First-principles data

Formula, Space group, System, Method, Result
F₁₈Fe₃K₄Na₅, P3̄m1, -, r²SCAN, net moment 0.50 μB per atom
Co₆O₈Sn, I4/mmm, -, PBE+U, volume 13.8 Å³ per atom
Ba3In2Bi4, C2/m, +1.5% uniaxial strain along [001], N12, density of states within about 0.2 eV of the Fermi level 0.180 states/eV per atom
NiAs-type BaO, P63/mmc, -, GGA-PBEsol, volume 19.9 Å³ per atom
As₂SSe₂, R3̄m, "+2.4% [112̄0] uniaxial strain, lateral dimensions fixed", HSE06+D3, "theoretical smallest direct gap 0.910 eV; hole mass (harmonic mean over directions) 0.399 m_e; energy relative to the unstrained cell 4.714 meV/atom; uniaxial stress, positive in tension 2.917 GPa"
BiSbSc₈Te₆, Fmm2, "ε_[010] = +1%, uniaxial", GGA-PBEsol, theoretical band gap 0.00 eV
In6P3BiSb2, P3m1, -, PET-MAD-S 1.6 (machine-learned potential), shear modulus (Hill average) 22.13 GPa; Young's modulus (Hill average) 57.76 GPa; elastic constant C11 80.50 GPa; elastic constant C12 33.32 GPa; elastic constant C13 30.98 GPa; elastic constant C33 93.50 GPa
FeGe₂Mn, P4/mmm, in the MnFeSi₂ lattice, WC, density of states within about 0.2 eV of the Fermi level 0.857 states/eV per atom; mean Fermi velocity 3.001 10⁵ m/s; largest spin moment on one atom 0.001 μB